Task: estimate the PBEsol result for MgCd (P4/mmm, #123).
Answer: formation energy -0.1 eV per atom
When MgCd (B19, Pmma) is measured, the formation enthalpy is -16.3 kJ/mol.

Task: estimate the r2SCAN result for Mo2Tc (I4/mmm, #139).
Answer: formation energy 0.1 eV per atom

Q: What does r2SCAN give for Hf3TiN4 (Pm-3m, #221)?
A: The net magnetic moment is 0.0 μB per atom.

Task: estimate the HSE06 result for CdInPS (Pmn21).
Answer: net magnetic moment 0.0 μB per atom